When MoO2Cl2 adsorbed on a full inhibitor layer of tris(dimethylamino)(methyl)silane (bound by SiMe(NMe2)3 + H* → SiC5H15N2* + C2H7N; 1.4 per nm²) on a-SiO2 slab with 4.1 surface OH per nm² (1.45 nm² surface unit cell) is calculated with rev-vdW-DF2//r2SCAN+rVV10 (remark: not checked against measurements; one patch of a glass that a learned potential made; the slab has a lower form), the adsorption energy of the intact molecule, negative when bound is -0.49 eV. We ran ωB97M-V//r2SCAN+rVV10 on Mo(CO)6 adsorbed on a full inhibitor layer of benzenethiol (bound by PhSH + NH2* → C6H5S* + NH3; 3.4 per nm²) on amorphous Si3N4 film surface with NH2 and NH site densities of 4.3 and 4.3 nm⁻², respectively (1.16 nm² surface unit cell) (remark: not checked against measurements; one patch of a glass that a learned potential made; the slab has a lower form) and found that its adsorption energy of the intact molecule, negative when bound is -0.54 eV. When pentakis(dimethylamido)tantalum adsorbed on a full inhibitor layer of acetic acid (bound by AcOH → C2H3O2* + ½ H2; 7.4 per nm²) on clean W(110) (1.48 nm² surface unit cell) is calculated with r2SCAN+rVV10 (remark: not checked against measurements), the adsorption energy of the intact molecule, negative when bound is -0.65 eV. We ran rev-vdW-DF2//r2SCAN+rVV10 on bis(ethylcyclopentadienyl)ruthenium adsorbed on a full inhibitor layer of acetic acid (bound by AcOH + OH* → C2H3O2* + H2O; 6.7 per nm²) on amorphous HfO2 with 6.7 OH per nm² (1.19 nm² cell) (remark: not checked against measurements; one patch of a glass that a learned potential made) and found that its adsorption energy of the intact molecule, negative when bound is -0.66 eV.